Calculated properties

Formula  Space group  Theory  Remark  Formation enthalpy [eV/atom]
Zr₂NbGeO₈  No. 25  SevenNet-0 (machine-learned potential)  -  -2.59
ordered Ba₀.₅Sr₀.₅SnS₃  No. 44  LAK  doubtful: it includes the strain energy of another functional's geometry  -1.20
ZrHf₂Pb₃O₉  No. 123  r2SCAN meta-GGA  -  -2.79
SrEuO₂  No. 123  r2SCAN meta-GGA  doubtful: it includes the strain energy of another functional's geometry  -2.99